First-principles data

Crystal & System & Method & Remark & Oxygen-17 quadrupolar coupling C_Q [MHz] \\
\hline
low-density amorphous InGaZnO4 (4.75 g/cm³) & O atom (bonded to 1 In and 2 Ga at 1.86 to 2.16 Å), pristine structure from quench run 2 & HSE06 on r2SCAN geometries & such values missed their lab check; a learned potential made the glass & 5.24 \\